Within r2SCAN, Ir$_{\mathrm{Zn}}^{0}$ (14-fold site) in Y$_{5}$IrZn$_{4}$ (space group No. 123) (supercell size: 40 atoms, reference: pure elements) is found to have a defect formation enthalpy ΔH$_{f}$ of -1.14 eV. Within PBEsol, V$_{\mathrm{N}}^{0}$ in CdIn$_{2}$GeN$_{4}$ (space group No. 121) (supercell size: 32 atoms, reference: pure elements) is found to have a defect formation enthalpy ΔH$_{f}$ of 1.78 eV. V$_{\mathrm{Hf}}^{0}$ in HfPo (space group No. 194) (36-atom cell, Hf-rich growth conditions) was studied in r2SCAN, where its defect formation enthalpy ΔH$_{f}$ equals -2.51 eV. A neutral P-on-In antisite in InGaAl2P4 (space group P2221) (32-atom cell, from the pure elements) was studied in r2SCAN, where its defect formation enthalpy ΔH$_{f}$ equals 2.72 eV. Zr$_{\mathrm{Al}}^{0}$ in Zr$_{2}$TiAl$_{3}$ (space group No. 194) (supercell size: 36 atoms, reference: pure elements) was studied in PBEsol, where its defect formation enthalpy ΔH$_{f}$ equals 1.24 eV. V$_{\mathrm{Sr}}^{0}$ (site 1 of 4) in Sr$_{6}$IrRh (space group No. 38) (supercell size: 24 atoms, reference: pure elements) was studied in PET-OMAD-S (machine-learned potential), where its defect formation enthalpy ΔH$_{f}$ equals 1.74 eV. A neutral In-on-P antisite (next to 4 Al) in InAl5P6 (space group C222) (24-atom cell, from the pure elements) was studied in revTPSS (remark: doubtful: it includes the strain energy of another functional's geometry), where its defect formation enthalpy ΔH$_{f}$ equals 4.17 eV. V$_{\mathrm{N}}^{0}$ (site 2 of 5) in ordered Ga$_{0.125}$Al$_{0.875}$N (space group No. 42) (supercell size: 64 atoms, reference: pure elements) was studied in PET-OMat-S (machine-learned potential), where its defect formation enthalpy ΔH$_{f}$ equals 3.40 eV. V$_{\mathrm{La}}^{0}$ (6-fold site) in LaPdNi$_{3}$B (space group No. 191) (supercell size: 36 atoms, reference: pure elements) was studied in PET-MAD-S 1.6 (machine-learned potential), where its defect formation enthalpy ΔH$_{f}$ equals 3.02 eV. V$_{\mathrm{C}}^{0}$ (next to 6 V) in Ta$_{3}$V$_{2}$C$_{5}$ (space group No. 166) (supercell size: 40 atoms, reference: pure elements) was studied in PBEsol, where its defect formation enthalpy ΔH$_{f}$ equals -0.42 eV. Within r2SCAN, V$_{\mathrm{Yb}}^{0}$ in YbCu$_{2}$ (space group No. 194) (36-atom cell, Yb-rich growth conditions) is found to have a defect formation enthalpy ΔH$_{f}$ of 1.18 eV. V$_{\mathrm{Rh}}^{0}$ (next to 7 Ga, 6 Rh and 1 Sc) in ScRh$_{6}$Ga$_{5}$ (space group No. 12) (supercell size: 36 atoms, reference: pure elements) was studied in r2SCAN, where its defect formation enthalpy ΔH$_{f}$ equals 1.48 eV. V$_{\mathrm{N}}^{0}$ (next to 3 Al and 1 In) in ordered In$_{0.25}$Al$_{0.75}$N (space group No. 38) (supercell size: 32 atoms, reference: pure elements) was studied in SevenNet-0 (machine-learned potential), where its defect formation enthalpy ΔH$_{f}$ equals 3.65 eV. A neutral I_Br center in Cs2PdI2Br4 (space group I4/mmm) (36-atom host supercell, chemical potentials taken from the elemental phases) was studied in r2SCAN, where its defect formation enthalpy ΔH$_{f}$ equals 0.43 eV. V$_{\mathrm{In}}^{0}$ (site 6 of 6) in ordered In$_{0.75}$Al$_{0.25}$P$_{0.625}$Sb$_{0.375}$ (space group No. 6) (supercell size: 32 atoms, reference: pure elements) was studied in SevenNet-0 (machine-learned potential), where its defect formation enthalpy ΔH$_{f}$ equals 2.55 eV. A neutral H interstitial in Mn2Ga2S5 (space group P-3m1) (36-atom cell, from the pure elements) was studied in SevenNet-0 (machine-learned potential) (remark: not the ground state; doubtful: it includes the strain energy of another functional's geometry), where its defect formation enthalpy ΔH$_{f}$ equals 1.17 eV.